Calculated properties

Q: What does r²SCAN give for a neutral missing O atom (site 4 of 4) in orthorhombic LaYSc2O6 (space group No. 31) (40-atom supercell, elemental reference states)?
A: The energy of formation is 6.99 eV.